Simulation summary

When ordered PbSe0.5Te0.5 [P4/mmm] (P = 1.5 GPa) is calculated with SevenNet-l3i5 (machine-learned potential), the volume is 31.8 Å³/atom.

We ran PW91 on Cd6STe5 [Cm] (remark: doubtful: it includes the strain energy of another functional's geometry) and found that its formation energy is -0.46 eV/atom.

When AgCuAl3 [P3m1] (-2.4% biaxial strain in the (0001) plane) is calculated with revPBE, the density of states within about 0.4 eV of the Fermi level is 0.277 states/eV per atom.

We ran DFT-PBE on ordered Sc0.875Ga0.125N [R-3m] and found that its volume is 11.3 Å³/atom.